DFT results

Na2PdPtO4 [P2/m]
functional: r2SCAN meta-GGA
formation energy: -1.1 eV per atom

SrCuZnF6 [C2]
functional: r2SCAN meta-GGA
formation energy: -2.9 eV per atom

K2NaCdI6 [P1]
functional: r2SCAN+rVV10
formation energy: -1.1 eV per atom

KNbOCl4 [C2]
functional: r2SCAN+rVV10
formation energy: -2.1 eV per atom

CrMnPt6 [P-6m2]
functional: r2SCAN meta-GGA
formation energy: -0.4 eV per atom

MnSnSe4 [P2/m]
functional: r2SCAN+rVV10
formation energy: -0.5 eV per atom

BaSrCrO4 [P21/m]
functional: r2SCAN+U
formation energy: -2.7 eV per atom

Ag3(PF6)Cl2 [C2/m]
functional: r2SCAN meta-GGA
formation energy: -1.8 eV per atom

Rb2AgU2S6 [C2/m]
functional: r2SCAN+rVV10
formation energy: -1.5 eV per atom

Sr2IrZn [Amm2]
functional: r2SCAN meta-GGA
formation energy: -0.3 eV per atom

MnPt2Al8 [Immm]
functional: r2SCAN meta-GGA
formation energy: -0.5 eV per atom

Ir3Te2Se6 [R-3]
functional: r2SCAN meta-GGA
formation energy: -0.3 eV per atom